First-principles data

We ran HSE06 on WC-type VC and found that its average DOS within approximately ±0.2 eV of the Fermi level is 0.197 states/eV per atom, its spin polarization near EF is 13.67 %, its modulus of rigidity (Hill average) is 181.7 GPa, its Hill-averaged Young's modulus is 454.8 GPa, its stiffness matrix element C11 is 538.4 GPa and its stiffness matrix element C12 is 157.9 GPa. Experiment gives VC (Fm-3m) a shear modulus of 163 GPa (polycrystal, 298 K) and a Young's modulus of 422 GPa.
When Cu4AgAl5 (space group P4/mmm) is calculated with PBEsol, the average DOS within approximately ±0.2 eV of the Fermi level is 0.330 states/eV per atom.
When Ga2AlN2Sb (space group Imm2) (on the lattice of Ga2AlN2As) is calculated with LAK, the average DOS within approximately ±0.2 eV of the Fermi level is 0.193 states/eV per atom.
We ran rMGGAC on antiperovskite FeCo3N (+1.2% uniaxial strain along [110]) and found that its average DOS within approximately ±0.2 eV of the Fermi level is 0.563 states/eV per atom, its spin polarization near EF is -81.57 % and its max. atomic spin moment ms is 3.291 μB.
We ran optB86b-vdW on BaSrTa2O6 (space group P4/mmm) and found that its average DOS within approximately ±0.2 eV of the Fermi level is 0.246 states/eV per atom.
When FeIr3Ga2 (space group P4/mmm) (+2% biaxial strain in the (110) plane) is calculated with r2SCAN, the average DOS within approximately ±0.2 eV of the Fermi level is 0.317 states/eV per atom, the spin polarization near EF is -25.34 % and the max. atomic spin moment ms is 3.367 μB.
When MnAsSiO (space group Pmma) is calculated with PBEsol (remark: not the ground state), the average DOS within approximately ±0.2 eV of the Fermi level is 0.584 states/eV per atom, the spin polarization near EF is -13.57 % and the max. atomic spin moment ms is 2.850 μB.
We ran OFR2 on SrCoGaO6 (space group P312) (on the lattice of SrIrGaO6) and found that its average DOS within approximately ±0.2 eV of the Fermi level is 0.731 states/eV per atom, its spin polarization near EF is -100 % and its max. atomic spin moment ms is 1.239 μB.
We ran PBEsol on Ba2CaTaO6 (space group C2/m) (+1% biaxial strain in the (001) plane, other dimensions held) and found that its average DOS within approximately ±0.2 eV of the Fermi level is 0.977 states/eV per atom, its E_strained − E_unstrained is 1.953 meV per atom and its half-trace of the in-plane stress tensor (compression negative) is 2.341 GPa.
We ran LDA on Pd2Pb (space group P63/mmc) and found that its average DOS within approximately ±0.2 eV of the Fermi level is 0.527 states/eV per atom.
We ran PBEsol on RhNiCu3Al5 (space group P4mm) (-2% biaxial strain in the (100) plane) and found that its average DOS within approximately ±0.2 eV of the Fermi level is 0.284 states/eV per atom, its E_strained − E_unstrained is 4.565 meV per atom and its half-trace of the in-plane stress tensor (compression negative) is -2.740 GPa.
When Ti2CuAl (space group Pmmm) (+3% biaxial strain in the (001) plane, other dimensions held) is calculated with optB88-vdW, the average DOS within approximately ±0.2 eV of the Fermi level is 0.894 states/eV per atom, the E_strained − E_unstrained is 22.69 meV per atom and the half-trace of the in-plane stress tensor (compression negative) is 7.458 GPa.
We ran MS-PBEl on Y2ScIrAl3Sn2 (space group Amm2) and found that its average DOS within approximately ±0.2 eV of the Fermi level is 0.272 states/eV per atom.
We ran r2SCAN+D3(BJ) on PtV2S6 (space group C2/m) (at 3 GPa) and found that its average DOS within approximately ±0.2 eV of the Fermi level is 0.167 states/eV per atom.
When HfFeBC (space group P4/nmm) (+4.5% biaxial strain in the (001) plane, other dimensions held) is calculated with PBEsol (remark: not the ground state), the average DOS within approximately ±0.2 eV of the Fermi level is 0.393 states/eV per atom, the spin polarization near EF is -52.58 %, the max. atomic spin moment ms is 1.420 μB, the magnetocrystalline anisotropy energy (MAE, easy axis positive) is 0.064 meV per atom, the Ku is 0.915 MJ/m³ and the μ_orb of the most magnetic element is 0.051 μB.
We ran PBEsol on V2Rh3 (space group Immm) and found that its average DOS within approximately ±0.2 eV of the Fermi level is 1.085 states/eV per atom.
When Ti4AsSb2Bi (space group P2/m) (on the lattice of Sc4AsSb2Bi) is calculated with HSE06, the average DOS within approximately ±0.2 eV of the Fermi level is 0.453 states/eV per atom.
When Ni3CuAl2 (space group P3m1) (-2.4% biaxial strain in the (11-20) plane) is calculated with HISS, the average DOS within approximately ±0.2 eV of the Fermi level is 0.333 states/eV per atom, the E_strained − E_unstrained is 11.59 meV per atom and the half-trace of the in-plane stress tensor (compression negative) is -6.565 GPa.
When PbSe (space group Pm-3m) (at 2 GPa) is calculated with HSE06 (remark: doubtful), the average DOS within approximately ±0.2 eV of the Fermi level is 0.232 states/eV per atom.
We ran WC on YFeB (space group P4/nmm) (+1% biaxial strain in the (001) plane) and found that its average DOS within approximately ±0.2 eV of the Fermi level is 1.060 states/eV per atom, its spin polarization near EF is -14.34 % and its max. atomic spin moment ms is 0.550 μB.
We ran HSE06 on Fe3Ni2 (space group P4/mmm) (remark: doubtful: it relaxed to a cell whose proportions differ from the given one's by over 8%) and found that its average DOS within approximately ±0.2 eV of the Fermi level is 0.276 states/eV per atom, its spin polarization near EF is -17.70 % and its max. atomic spin moment ms is 3.452 μB. Experimentally, Fe0.6Ni0.4 (alloy, Fm-3m) has an ordered moment of 2.44 μB (polycrystal, for Fe, 298 K, disordered, neutron scattering).
We ran LDA on CdSnSSe (space group Pmm2) and found that its average DOS within approximately ±0.2 eV of the Fermi level is 0.249 states/eV per atom.
When LaPdAs (space group P-6m2) is calculated with GW (G₀W₀@PBEsol), the average DOS within approximately ±0.2 eV of the Fermi level is 0.301 states/eV per atom and the average vF is 4.148 10⁵ m/s.
When Pd7Ag (space group Fm-3m) is calculated with r2SCAN, the average DOS within approximately ±0.2 eV of the Fermi level is 1.559 states/eV per atom, the modulus of rigidity (Hill average) is 43.79 GPa, the Hill-averaged Young's modulus is 121.1 GPa, the stiffness matrix element C11 is 205.1 GPa, the stiffness matrix element C12 is 155.9 GPa and the stiffness matrix element C44 is 64.41 GPa.
We ran rSCAN on TiW2TaC4 (space group P2/m) and found that its average DOS within approximately ±0.2 eV of the Fermi level is 0.341 states/eV per atom.
We ran WC on Fe2NiPb (space group P4/mmm) and found that its average DOS within approximately ±0.2 eV of the Fermi level is 0.764 states/eV per atom, its average vF is 2.944 10⁵ m/s, its spin polarization near EF is -24.79 % and its max. atomic spin moment ms is 2.529 μB.
When HfRh4In2Si (space group P4/mmm) is calculated with r2SCAN, the average DOS within approximately ±0.2 eV of the Fermi level is 0.451 states/eV per atom.
When Zr2Ti4GeAs2 (space group Amm2) (at 3 GPa) is calculated with r2SCAN, the average DOS within approximately ±0.2 eV of the Fermi level is 0.427 states/eV per atom.
We ran r2SCAN on TaMoIr2Co4 (space group Amm2) and found that its average DOS within approximately ±0.2 eV of the Fermi level is 0.440 states/eV per atom, its spin polarization near EF is -7.36 %, its modulus of rigidity (Hill average) is 140.0 GPa, its Hill-averaged Young's modulus is 356.2 GPa, its max. atomic spin moment ms is 1.238 μB and its Poisson's ratio νH in the Hill approximation is 0.273.
We ran LDA (VWN) on ZrAu5Ag2 (space group I4/mmm) (on the lattice of ZrPd5Ag2) and found that its average DOS within approximately ±0.2 eV of the Fermi level is 0.358 states/eV per atom.
When HfFe5 (space group F-43m) (+2% biaxial strain in the (001) plane) is calculated with HSE06, the average DOS within approximately ±0.2 eV of the Fermi level is 0.191 states/eV per atom, the spin polarization near EF is 44.46 % and the max. atomic spin moment ms is 3.163 μB.
When GeMoSe3Te (space group Pm) is calculated with r2SCAN+rVV10, the average DOS within approximately ±0.2 eV of the Fermi level is 0.447 states/eV per atom.